Simulation summary

When a surface Si atom (bonded to 3 N, and to Cl of the adsorbate; 0.4 Å above the adsorbate-free surface's top heavy atom) beside reacted HCl (split into Cl (on Si) and H (on N)) on bare β-Si3N4(10-10) (coverage 0.76 per nm²) is calculated with r2SCAN+rVV10 (remark: other products may be lower), the smallest bonded Si–N distance is 1.69 Å, the maximum Si–N bond length is 1.75 Å and the d(Si–Cl_ads) is 2.04 Å.